DFT results

HSE06 on r²SCAN+rVV10 geometries predicts that layered hexagonal (held flat) AlN with Mg on 25% of the cation sites and Zr on 25% of the cation sites, with the dopants filling whole columns along c (stress-free, Al24Mg12Zr12N48 cell) (remark: this method missed its lab check) has a calculated band gap (counting any defect levels) of 2.67 eV.
hybrid DFT (HSE06) predicts that monoclinic (P21/c) ZrO2 with Y on 3.12% of the cation sites, Gd on 3.12% of the cation sites and compensating vacancies on 1.56% of the O sites (stress-free, one quasi-random Zr30YGdO63 cell) (remark: not checked against measurements; 4f levels left out) has a calculated band gap (counting any defect levels) of 5.24 eV.
DD-PBE0 on r²SCAN+rVV10 geometries predicts that a (110) superlattice of perovskite SrTiO3 and CaTiO3 (1 and 3 cation planes in turn, stress-free, space group Pcc2) (remark: not checked against measurements) has a calculated band gap of 3.90 eV.
r²SCAN+rVV10 predicts that Al,W co-doped antipolar orthorhombic Pbca ZrO₂ with 12.5% Al and 6.25% W on the cation sites (stress-free, Zr₂₆Al₄W₂O₆₄ SQS supercell, one configuration) (remark: not checked against measurements) has a calculated band gap (counting any defect levels) of 2.47 eV.
HSE06 on r²SCAN+rVV10 geometries gives Zn+Ge co-substituted GaN in the zinc blende structure (cation site fractions: Zn 4.17%, Ge 4.17%) (stress-free, Ga₄₄Zn₂Ge₂N₄₈ SQS supercell, one configuration) (remark: this method missed its lab check) a calculated band gap (counting any defect levels) of 2.48 eV.
HSE06 on r²SCAN+rVV10 geometries gives non-polar orthorhombic (Pbcn) Hf0.5Zr0.5O2 with Al on 6.25% of the cation sites and F on 3.12% of the anion sites (stress-free, one quasi-random Hf15Zr15Al2O62F2 cell) (remark: not checked against measurements) a calculated band gap (counting any defect levels) of 6.16 eV.
HSE06 on r²SCAN+rVV10 geometries gives wurtzite CaO alloyed with Zn, 4 Zn for Ca in 16 formula units (one quasirandom arrangement, vanishing stress tensor, sp. gr. P1) (remark: not checked against measurements; the wurtzite cell's phonons weren't tested) a calculated band gap of 4.15 eV.
DD-PBE0 on r²SCAN+rVV10 geometries predicts that La-doped rutile TiO₂ with 2 La replacing Ti and 2 interstitial Li per 8 formula units (lowest in energy of the arrangements tried, cell shape and volume relaxed, space group P1) (remark: not checked against measurements; the rutile cell is partly reconstructed) has a calculated band gap of 4.91 eV.
r²SCAN+rVV10 gives rock salt Al0.67Sc0.33N with P on 4.17% of the anion sites (stress-free, Al₃₂Sc₁₆P₂N₄₆ SQS supercell, one configuration) (remark: the same calculation in HSE06 missed its lab check) a calculated band gap (counting any defect levels) of 1.29 eV.
r²SCAN+rVV10 predicts that a bilayer of GaSe-type Ga2SSe (S-Ga-Ga-Se from the bottom) on SnS2 in AbC AccA stacking (site letters run upward, cations lowercase and anions uppercase, layers constrained to equal in-plane lattice constants) (remark: not checked against measurements) has a calculated band gap of 1.16 eV.
rev-vdW-DF2 with spin-orbit coupling gives WS₂, 6 layers, AbA/CaC/BcB/CaC/AbA/BcB stacking (sites labeled bottom to top, uppercase for anions and lowercase for cations) (remark: not checked against measurements) a calculated band gap of 0.91 eV.
HSE06 on r²SCAN+rVV10 geometries predicts that polar orthorhombic Hf₀.₅Zr₀.₅O₂ (space group 29) with cation-site Gd at 12.5% and compensating O vacancies on 3.12% of the O sublattice ((001) epitaxial film, -2% biaxial strain, alloy modeled by one Hf₁₄Zr₁₄Gd₄O₆₂ SQS, polarization reversal of 32 formula units along the lowest path found without constraints) (remark: 4f levels left out) has a calculated band gap (at the transition state) of 5.11 eV.
HSE06 on r²SCAN+rVV10 geometries predicts that Sc/P co-substituted HfO₂ (monoclinic, P21/c) with cation fractions of 3.12% and 3.12%, respectively (stress-free, Hf₃₀ScPO₆₄ SQS supercell, one configuration) (remark: not checked against measurements) has a calculated band gap (counting any defect levels) of 5.76 eV.
HSE06 on r²SCAN+rVV10 geometries predicts that cation-codoped polar orthorhombic ZrO₂ containing Ca (3.12% of cation sites) and Nb (6.25% of cation sites) (cell relaxed to zero stress, single Zr₂₉Nb₂CaO₆₄ SQS, all units switched together through Pbcm, oxygen penetrating the cation planes) has a calculated band gap (at the transition state) of 4.75 eV.
HSE06 on r²SCAN+rVV10 geometries predicts that antimony-doped zinc blende GaN, 16.7 at.% on the cation sublattice (stress-free, Ga₄₀Sb₈N₄₈ SQS supercell, one configuration) (remark: this method missed its lab check) has a calculated band gap (counting any defect levels) of 1.16 eV.
HSE06 on r²SCAN+rVV10 geometries predicts that magnesium-doped zinc blende ZnS, 50 at.% on the cation sublattice (stress-free, Zn₂₄Mg₂₄S₄₈ SQS supercell, one configuration) (remark: this method missed its lab check) has a calculated band gap (counting any defect levels) of 3.91 eV.